DFT results

r2SCAN+rVV10 gives CuIn24As7Se48 [P1, triclinic] a crystallographic density D_x of 5.45 g cm⁻³, an energy above the convex hull of competing phases of 50 meV atom⁻¹, an E_coh of 3.23 eV/atom and a density of states at the Fermi level of 0.00 per eV per atom.